Computed values

At the r²SCAN level, the Fe6Mn2Ta(11-23) surface (space group R-3, No. 148) shows a γ_surf of 2.21 J/m^2.
According to r2SCAN+U, MoNiO6Ti (space group Cm, No. 8) has a maximum local magnetic moment of 1.68 μB, a magnetization of 0.00 T and a magnetic energy difference ΔE = E_other − EFM (lowest-energy other order) of -6 meV per magnetic atom.
According to G0W0 from HSE06 with spin-orbit coupling, half-Heusler LiInGe (space group F-43m) has an E_inv (G0W0, negative for inverted bands) of 0.09 eV, a classification margin from one-shot GW of 0.09 eV and a lasting inversion energy E_inv at the G_0W_0 level of 0.09 eV.
At the r²SCAN level, CaN2Sn (space group R-3m, No. 166) shows a magnetization M of 0.00 μB/atom.
According to r²SCAN, Pb2ScRuO6 (space group C2/m) has a magnetization M of 0.00 μB/atom.
According to r2SCAN+U+rVV10, Bi3NiO6 (space group P-1, No. 2) has a maximum local magnetic moment of 1.68 μB, a magnetization of 0.00 T and a magnetic energy difference ΔE = E_other − EFM (lowest-energy other order) of -2 meV per magnetic atom.
According to r2SCAN+rVV10, Mo2Te3 (space group Cmcm, No. 63) (remark: the magnetic order is undecided) has a magnetization M of 0.13 μB/atom.
At the r²SCAN level, BiMoO4 (space group C2/c, No. 15) shows a stabilization energy of the best altermagnetic state over the best non-altermagnetic state of -56.1 meV per magnetic atom.
At the r²SCAN level, Ca5Ge6O28SiTeZr3 (space group Pm, No. 6) shows a density ρ of 5.29 g/cm³.
At the r2SCAN+U level, BaNiO4Y (space group P-1, No. 2) (remark: the magnetic order is undecided) shows a maximum local magnetic moment of 1.49 μB, a magnetization of 0.13 T and a magnetic energy difference ΔE = E_other − EFM (lowest-energy other order) of 0.0 meV per magnetic atom.
At the r²SCAN level, As2CaS6Si (space group P1, No. 1) shows a formation energy from the elements of -0.78 eV per atom.
According to r²SCAN, AsRaRb (space group P63/mmc, No. 194) has a K0 of 25 GPa.